Calculated properties

PBEsol ΔSCF on HSE06 geometries gives an O atom (bonded to 2 Si at 1.60 Å with an angle of 164°; 5.5 Å from the defect's centre; 3.6 Å into the amorphous SiO2 from the interface) at interstitial H (charge +1; 4.8 Å into the amorphous SiO2 from the interface) in a stack of SiO2 on Si0.75Ge0.25(001) strained to Si (remark: atoms' shifts narrowly missed their lab check; one small model of the interface; the alloy is an ordered stand-in) a core-level O 1s binding-energy shift (relative to the mean line inside the amorphous SiO2 without the defect) of 0.47 eV, an initial-state part of the O 1s shift (relative to the mean line inside the amorphous SiO2 without the defect) of 0.50 eV and a final-state (screening) part of the O 1s shift (relative to the mean line inside the amorphous SiO2 without the defect) of -0.03 eV.
r2SCAN ΔSCF predicts that In on Ga's site next to interstitial O in β-Ga2O3 (space group C2/m) (charge -2, on the O site with 3 Ga at 1.84 to 1.94 Å and the Ga site with 6 O at 1.94 to 2.07 Å, atom: O with 2 Ga at 1.93 to 1.95 Å, 1 In at 2.16 Å and 2 O at 2.40 to 2.46 Å, part of the defect) (remark: such values missed their lab check) has a core-level O 1s binding-energy shift (relative to the mean over O's sites in the perfect crystal) of -2.41 eV, an initial-state part of the O 1s shift (relative to the mean over O's sites in the perfect crystal) of -2.16 eV and a final-state (screening) part of the O 1s shift (relative to the mean over O's sites in the perfect crystal) of -0.25 eV.
HSE06 ΔSCF on r2SCAN geometries gives an O atom (of a hydroxyl; neighbours In at 2.26 Å (which has 6 O), In at 2.37 Å (6 O), In at 2.39 Å (5 O); H at 0.973 Å; 0.97 Å from the defect) at interstitial H (charge -1; as a hydroxyl; nearest metals Zn at 2.6 Å, In at 2.7 Å, Ga at 2.8 Å, In at 2.9 Å and In at 2.9 Å) in non-crystalline In–Ga–Zn oxide with [In]:[Ga]:[Zn] = 5:1:6 (remark: a learned potential made the glass; it may ionize in a larger cell; metals trap two of the electrons, and in HSE06 such forms are almost never as stable as charge +1; without the cell's charged background, about 0.2 eV higher per unit of positive charge) a core-level O 1s binding-energy shift (relative to its element's mean in the defect-free film) of 0.80 eV.
r2SCAN ΔSCF predicts that the W-Zn pair (W$_\text{In}$–Zn$_\text{In}$) in cubic indium sesquioxide (charge +2, on the In site with 6 O at 2.13 to 2.23 Å, atom: O with 1 W at 1.83 Å and 2 In at 2.37 Å, 1.8 Å from the defect) (remark: such values missed their lab check) has a core-level O 1s binding-energy shift (relative to the perfect crystal) of 1.57 eV, an initial-state part of the O 1s shift (relative to the perfect crystal) of 1.74 eV and a final-state (screening) part of the O 1s shift (relative to the perfect crystal) of -0.17 eV.